Task: estimate the PBEsol result for Na+Ga co-substituted rocksalt ZnO (cation-site fractions: 25% Na, 25% Ga) (zero external stress, random alloy modelled by one Zn24Na12Ga12O48 SQS) (remark: not checked against measurements).
Answer: cell length a 4.314 angstrom